ZnIrLaCa (Amm2), -0.75% uniaxial strain along [001] by PET-OMat-S (machine-learned potential) => volume 24.8 Å³/atom